Calculated properties

- MoSi6W2 (space group C222), -1.5% uniaxial strain along [001], other dimensions held: MACE-MPA-0 (machine-learned potential) E_strain 5.116 meV/atom, uniaxial normal stress (compression negative) -8.330 GPa
- Al2NP (space group P3m1), -1% biaxial strain in the (0001) plane: DFT (LDA) E_strain 2.133 meV/atom, mean in-plane stress (negative in compression) -2.441 GPa
- Al3Eu2Ga (space group R-3m), -0.75% biaxial strain in the (0001) plane: MACE-MPA-0 (machine-learned potential) E_strain 1.021 meV/atom, mean in-plane stress (negative in compression) -1.018 GPa
- MgMn6Sn6 (space group P6/mmm), -0.5% biaxial strain in the (0001) plane: MACE-MPA-0 (machine-learned potential) E_strain 0.464 meV/atom, mean in-plane stress (negative in compression) -0.834 GPa
- Pb4Se5Sn (space group I4/mmm), +0.8% biaxial strain in the (001) plane: DFT-PBEsol E_strain 1.531 meV/atom, mean in-plane stress (negative in compression) 1.115 GPa
- AlN5Sc4 (space group C2/m), -1% biaxial strain in the (010) plane: DFT-PBE E_strain 3.402 meV/atom, mean in-plane stress (negative in compression) -4.807 GPa
- GaInPSb (space group P3m1), +1.6% biaxial strain in the (0001) plane: PET-OMAD-S (machine-learned potential) E_strain 3.889 meV/atom, mean in-plane stress (negative in compression) 1.410 GPa
- AlAsBN (space group R3m), -1.5% biaxial strain in the (0001) plane: CHGNet 0.3.0 (machine-learned potential) E_strain 2.565 meV/atom, mean in-plane stress (negative in compression) -2.194 GPa
- Ru4GeSi3 (space group R3), -0.75% uniaxial strain along [0001]: DFT-PBE E_strain 0.773 meV/atom, uniaxial normal stress (compression negative) -2.350 GPa
- cubic CsCdCl3 (space group Pm-3m), +3% biaxial strain in the (001) plane: r2SCAN+D3(BJ) E_strain 9.893 meV/atom, mean in-plane stress (negative in compression) 1.912 GPa
- BaFLiTe (space group P4/nmm), -2.4% biaxial strain in the (110) plane: PET-MAD-S 1.6 (machine-learned potential) E_strain 5.924 meV/atom, mean in-plane stress (negative in compression) -1.657 GPa
- GeN2Sn (space group Ima2), +3% biaxial strain in the (010) plane, other dimensions held: PET-OMat-S (machine-learned potential) E_strain 18.84 meV/atom, mean in-plane stress (negative in compression) 6.586 GPa